| Compound | Space group | System | Functional | Remark | Result | expt. |
|---|---|---|---|---|---|---|
| Pt15Sc16VO56 | R-3m | - | DFT (r2SCAN) | the magnetic order is undecided | total magnetic moment per atom 0.01 μB/atom | - |
| Mg2Si | Fm-3m | start: r²SCAN | GW (G0W0@r2SCAN) | - | theoretical E_gap 0.82 eV | band gap 0.77 eV (antifluorite, 0 K) |